Calculated properties

1. a-InGaO (In:Ga = 1:1), In atom (bonded to 5 O; 3.66 Å from the defect) at interstitial H (charge -1; as a hydroxyl; nearest metals Ga at 2.4 Å, Ga at 2.5 Å, In at 2.7 Å, In at 2.7 Å and Ga at 2.7 Å): HSE06 on r²SCAN geometries (remark: such values missed their lab check, which had only other elements; a learned potential made the glass; metals trap two of the electrons, and in HSE06 such forms are almost never as stable as charge +1; includes a lasting rearrangement of the glass) C_Q (e²qQ/h) of ¹¹⁵In -80 MHz
2. SiO2(101) surface (α-cristobalite) bearing 4.9 OH/nm² as single silanols, reaction O-Sn(NMe2)3* + NH3 → O-Sn(NH2)(NMe2)2* + HNMe2 (co-reactant's ligand exchange; following O-H* + Sn(NMe2)4 → O-Sn(NMe2)3* + HNMe2; the grafted Sn is bonded to one O of the surface), in-plane supercell area 1.63 nm²: transition-state theory on ωB97M-V//r²SCAN+rVV10 with a CCSD(T) cluster correction (remark: r2SCAN+rVV10 missed its lab check on barriers; the products lie above the transition state) log10 k_ads→TS (k in s⁻¹) at 300 °C 7.5, log10 k_ads→TS (k in s⁻¹) at 400 °C 8.1
3. the gas-phase dissociative electron attachment e⁻ + InH3(NMe3) → InH3⁻ + NMe3: B2GP-PLYP-D3(BJ)//ωB97X-D3(BJ) (remark: not checked against measurements) thermochemical threshold at 0 K 0.52 eV
4. gaseous SnCl4(OMe2), name: tetrachloro(dimethyl ether)tin: ωB97M-V//ωB97X-D3(BJ) (remark: not checked against measurements) vertical ionization potential 11.09 eV, AIE (cation is a loosely bound fragment complex) 9.81 eV, electron affinity at the fixed neutral geometry 0.99 eV, EA (adiabatic, anion made up of loosely associated fragments) 2.28 eV, vertical detachment energy of the anion (weakly bound fragments) 3.50 eV